Calculated properties

According to r2SCAN ΔSCF on r2SCAN+rVV10 geometries, a C atom (in C4H11O3Si; bonded to 3 H and C; one of 2 alike) of the adsorbed product of the step O-Si(OEt)3* + H2O → O-Si(OH)(OEt)2* + EtOH (earlier: Si(OEt)4 binds at O-H and loses OEt as EtOH) on α-cristobalite SiO2(101) slab with single (Q3) silanols at a coverage of 4.9 nm⁻² (adsorption density 0.61 nm⁻²) (remark: not checked against measurements; the product may have lower forms) has a core-level C 1s binding-energy shift (relative to C bonded to 3 H and C in gaseous Si(OEt)4) of -0.21 eV, an initial-state part of the C 1s shift (relative to C bonded to 3 H and C in gaseous Si(OEt)4) of 0.44 eV and a final-state (screening) part of the C 1s shift (relative to C bonded to 3 H and C in gaseous Si(OEt)4) of -0.65 eV.
According to r2SCAN ΔSCF on r2SCAN+rVV10 geometries, a C atom (in a molecule with no bond to the surface; bonded to H and 2 C; one of 5 alike) of intact adsorbed aniline on Si(100)-(2×1), with one OH and one H on each dimer, and every OH on the same side of the row (coverage 0.85 per nm²) (remark: not checked against measurements) has a core-level C 1s binding-energy shift (relative to C bonded to H and 2 C in gaseous aniline, 1.39 and 1.40 Å from its heavy neighbours) of -0.66 eV, an initial-state part of the C 1s shift (relative to C bonded to H and 2 C in gaseous aniline, 1.39 and 1.40 Å from its heavy neighbours) of 0.40 eV and a final-state (screening) part of the C 1s shift (relative to C bonded to H and 2 C in gaseous aniline, 1.39 and 1.40 Å from its heavy neighbours) of -1.06 eV.
At the RPBE ΔSCF on r2SCAN+rVV10 geometries level, a C atom (in C4H10Ga; bonded to 3 H and C; one of 2 alike) of reacted GaEt3 (split into C4H10Ga (on Ru) and C2H5 (on Ru)) on Ru(0001) surface with a 1/4 ML p(2×2) oxygen adlayer in hcp hollow sites (adsorption density 0.99 nm⁻²) (remark: not checked against measurements; other products may be lower) shows a C 1s XPS chemical shift from C bound to 3 H and one C in gas-phase Ga(C2H5)3, with the work function of the surface before adsorption added of -1.14 eV.
According to PBEsol ΔSCF on r2SCAN+rVV10 geometries, a C atom (bonded to H and 2 C; one of 4 alike) of intact adsorbed benzotriazole on Mo(110)-(2×1) with 0.5 ML of O in threefold hollow sites (adsorption density 0.89 nm⁻²) (remark: not checked against measurements) has a core-level C 1s binding-energy shift (relative to C bonded to H and 2 C in gaseous benzotriazole, 1.38 and 1.40 Å from its heavy neighbours, after adding the adsorbate-free surface's work function) of -1.18 eV.
According to PBEsol ΔSCF on r2SCAN+rVV10 geometries, a C atom (in C6H16HfN2; bonded to 3 H and C; C-C 1.53 Å) of the adsorbed product of the step O-H* + O-Hf(NEtMe)3* → (O)2Hf(NEtMe)2* + HNEtMe (earlier: Hf(NEtMe)4 binds at O-H and loses NEtMe as HNEtMe) on hydroxylated monoclinic HfO2(-111), with 2.3 terminal OH and 2.3 bridging OH per nm² (coverage 0.76 per nm²) (remark: not checked against measurements; the product may have lower forms) has a shift in C 1s binding energy from that of C bonded to 3 H and another C in tetrakis(ethylmethylamino)hafnium vapour of -0.62 eV.
According to r2SCAN ΔSCF, the Si–C complex (Si_Al–C_Al) in alpha-Al2O3 (charge +2, atom: C with 3 O at 1.30 Å, part of the defect) (remark: such values missed their lab check; less sure, as charge may have moved towards the hole) has a C 1s core-level binding energy shift relative to substitutional C on the Al site in charge state +1 of 0.36 eV and a final-state component of the C 1s CLS (vs. C_Al with q = +1) of 0.04 eV.